Computed values

| Compound | Symmetry | Case | Functional | Remark | Result |
|---|---|---|---|---|---|
| orthorhombic Pca2₁ Hf0.5Zr0.5O2 | - | clamped to the polar phase's (111) plane at +2% biaxial strain, in its own lowest orientation, one quasi-random Hf16Zr16O64 cell | HSE06 on r2SCAN+rVV10 geometries | not checked against measurements | calculated electronic band gap 5.7 eV |
| fluorinated α-Al2O3(0001), with 15.3 F per nm² | - | top Al atom (originally bonded to 3 O and 3 F) carrying 2 Me2amd (the surface has 2 F fewer; Me2amd = N,N'-dimethylacetamidinate), 1.37 nm² cell | r2SCAN+rVV10 | - | Bader charge of the Al atom 2.56 e; total ligand charge by Bader partitioning -1.59 e; displacement of the Al atom toward the vacuum 2.71 Å; length of the shortest bond between Al and a surface atom 1.77 Å; Nb(Al–surface), remaining 1 |
| an O vacancy with 2 N in place of 2 O beside it near the interface of amorphous HfO2 on amorphous InGaZn4O7 | - | 0.6 Å into the amorphous InGaZn4O7 from interface 1 | HISS | one site in one model; a metastable level in HSE06; a nearby site is lower; a lower state of another sort isn't counted; includes a wider rearrangement of the stack; an unsure charge correction; the same calculation in HSE06 missed its lab check | +4/+3 trap level above the valence band edge of amorphous InGaZn4O7 1.92 eV |
| amorphous 1:3:6 indium-gallium-zinc oxide | - | In atom (bonded to 5 O; to 6 O without the defect; 2.63 Å from the defect) at an O vacancy holding one H (charge +1; as H on metal; the missing O was bonded to 1 In, 2 Ga and 1 Zn; nearest metals Ga at 1.8 Å, Zn at 1.9 Å, In at 2.6 Å, Ga at 2.9 Å and Ga at 3.3 Å) | LAK on r2SCAN geometries | such values missed their lab check, which had only other elements; a learned potential made the glass; includes a lasting rearrangement of the glass | ¹¹⁵In nuclear quadrupole coupling constant (C_Q) 320 MHz |
| bare W(110) surface | - | C atom (in C6H5CoO; bonded to H, 2 C and Co; one of 5 alike) of reacted CoCp(CO)2 (split into C6H5CoO (on W) and CO (on W)), coverage 0.88 per nm² | RPBE ΔSCF on r2SCAN+rVV10 geometries | its lab check passed, but had no case like this; other products may be lower | EB(C 1s) (EF = 0, calibrated to one experimental line) 284.56 eV |
| orthorhombic YNiGa2 | Cmcm | r2SCAN structure, axes a < c < b | r2SCAN + spin-orbit coupling | - | average Fermi velocity 5.75 ×10⁵ m/s |
| underdense amorphous InGaZnO4 of density 4.75 g/cm³ | - | O atom (bonded to 2 In and 1 Ga; 2.91 Å from the defect) at an O vacancy holding one H (charge +1; as H on metal; the missing O was bonded to 2 Ga and 1 Zn; nearest metals Ga at 1.7 Å, Ga at 1.9 Å, Zn at 2.3 Å, Ga at 3.6 Å and In at 3.8 Å) | LAK on r2SCAN geometries | such values missed their lab check; a learned potential made the glass | C_Q(¹⁷O) 4.48 MHz |
| the gas-phase reaction SiH2Me2 + H2O → SiH2Me(OH) + CH4 | - | - | ωB97M(2)//PBE0-D3(BJ) | - | reaction enthalpy change, ΔH_rxn (298 K) -94.7 kJ mol⁻¹ |